Calculated properties

- a-HfO2 slab with 6.7 surface OH per nm², reaction O-[C3H9Si]* + Hf(OtBu)4 → O-Hf(OtBu)3* + [C3H9Si]OtBu (Hf(OtBu)4 = tetrakis(tert-butoxo)hafnium) at a full inhibitor layer of (dimethylamino)trimethylsilane (bound by SiMe3(NMe2) + H* → SiC3H9* + C2H7N; 2.5 per nm²), less one molecule per cell,, 1.19 nm² surface unit cell: optB88-vdW//r²SCAN+rVV10 (remark: not checked against measurements; one patch of a glass that a learned potential made; the separated products may be too high) ΔE_rxn (separated reactants → separated products) -0.54 eV
- bare W(110) slab, reaction [C5H7O2]* + Mo(PhEt)2 → [C5H7O2]Mo(PhEt)* + PhEt (Mo(PhEt)2 = bis(ethylbenzene)molybdenum) at a full inhibitor layer of acetylacetone (enol) (bound by Hacac → C5H7O2* + ½ H2; 2.7 per nm²), 1.48 nm² surface unit cell: r²SCAN+rVV10 (remark: not checked against measurements) ΔE_rxn (separated reactants → separated products) 1.67 eV